{"compound": "pyrochlore calcium pyroantimonate", "system": "ion: Cu, by: interstitial, charge: 2, directions: 1", "method": "a search for hops corrected in HSE06 (with a learned potential, which alone relaxed some or all structures)", "migration barrier for interstitial Cu²⁺ along the easiest path, by HSE06 [eV]": 2.17}